{"compound": "reaction HfCp(NH)Cl2* → HfCpNCl2* + H* on Hf/N-terminated HfN(100)", "method": "rev-vdW-DF2", "remark": "the barrier may be too low, as DFT didn't follow the whole path", "transition-state N–H bond length for the bond being broken [angstrom]": 1.37, "abs(ν_imag) at the TS, rigid slab [cm^-1]": 1301, "q_ads(TS), net Bader charge [e]": -1.51, "ΔE_ZPE‡ for the forward reaction [eV]": -0.11}
{"compound": "Mo(NH₂)(CO)₄* dissociation to Mo(NH)(CO)₄* and H* on the Mo/N termination of β-Mo₂N(001)", "method": "rev-vdW-DF2", "remark": "the barrier may be far too high, as the path may not begin at the reactant's lowest pose", "transition-state N–H bond length for the bond being broken [angstrom]": 1.30, "abs(ν_imag) at the TS, rigid slab [cm^-1]": 1027, "q_ads(TS), net Bader charge [e]": -2.49, "ΔE_ZPE‡ for the forward reaction [eV]": -0.23}